DFT results

| compound | case | method | remark | result |
|---|---|---|---|---|
| α-cristobalite SiO2(101) with 4.9 single silanols per nm² | etch step (*O)2Si(OH)2 + H3PO4(g) → (*O)Si(OH)2(OPO(OH)2) + *OH (H3PO4 breaking the Si-O back bond; once the site has reacted with 1 H2O), 1.63 nm² cell | rev-vdW-DF2//r2SCAN+rVV10 | not checked against measurements | adsorption energy before reaction (negative if bound) -1.43 eV; reaction energy (from the separated reactants to the product) -0.74 eV; reaction energy (from the separated reactants to the product, at the best site found) -1.13 eV |
| clean Si(001)-2×1, strained by −1.5% in its plane | reaction BH3(g) → BH2* + H* (dissociative adsorption) at the two atoms of one dimer (bare Si and bare Si), 2.29 nm² cell | RPBE//r2SCAN+rVV10 | not checked against measurements | adsorption energy before reaction (negative if bound) -1.60 eV; reaction energy (from the separated reactants to the product) -1.56 eV |